DFT results

transition-state theory on ωB97M(2)//PBE0-D3(BJ) predicts that the gas-phase reaction SiHCl3 + HF → SiHFCl2 + HCl (remark: not checked against measurements; the barrier from the reactants' complex may be much higher) has a decadic logarithm of the rate per molecule (s⁻¹) at T = 200 °C with 100 Pa of the co-reactant of -9.7, a decadic logarithm of the rate per molecule (s⁻¹) at T = 300 °C with 100 Pa of the co-reactant of -7.5 and a decadic logarithm of the rate per molecule (s⁻¹) at T = 400 °C with 100 Pa of the co-reactant of -5.9.

scalar-relativistic r2SCAN gives the isolated neutral B–Ar diatomic system (lowest electronic state found, unrestricted calculation) a number of unpaired electrons (nα − nβ) at r = 1.3 Å of 1, a number of unpaired electrons (nα − nβ) at r = 1.4 Å of 1, a number of unpaired electrons (nα − nβ) at r = 1.5 Å of 1, a number of unpaired electrons (nα − nβ) at r = 1.6 Å of 1, a number of unpaired electrons (nα − nβ) at r = 1.8 Å of 1 and a number of unpaired electrons (nα − nβ) at r = 2 Å of 1.

HSE06 ΔSCF on r2SCAN geometries predicts that a Ga atom (with a share of the trapped electrons; neighbours O at 1.90, 1.95 and 1.95 Å; nearest metal In at 2.92 Å; 1.5 Å from the defect) at an O vacancy (charge 0; the missing O was bonded to 1 In, 1 Ga and 2 Zn; nearest metals Ga at 1.5 Å, In at 1.9 Å, Zn at 2.2 Å, Zn at 2.5 Å and In at 3.5 Å) in amorphous InGaZnO4 (cooled at 270 K/ps) (remark: not checked against measurements; a learned potential made the glass) has a Ga 2p binding energy relative to the average for gallium in the defect-free film of -0.25 eV.

r2SCAN with half a core hole predicts that an O atom (of a hydroxyl; neighbours Ga at 1.88 Å (which has 4 O), Ga at 2.08 Å (5 O); H at 0.977 Å; 0.98 Å from the defect) at interstitial H (charge +1; as a hydroxyl; nearest metals Ga at 2.4 Å, Ga at 2.5 Å, Ga at 2.5 Å, Ga at 2.7 Å and Ga at 2.8 Å) in amorphous Ga2O3 (1 eV broadening, energy scale calibrated to ZnO's measured peak) (remark: not checked against measurements; a learned potential made the glass) has a σ_peak of the O K-edge absorption (single peak) of 1.52 Mb.